At the DFT (r2SCAN) level, the (100) surface of Mn5Ga2Al (space group I4/mmm) shows a work function Φ of 4.47 eV.
According to DFT (r2SCAN), CdSnSb2 (space group I-42d) has a density ρ of 5.63 g/cc, a decomposition energy (negative if stable) of -27 meV per atom, an E_coh per atom of 2.45 eV atom⁻¹ and a DOS at the Fermi level of 0.00 per eV per atom.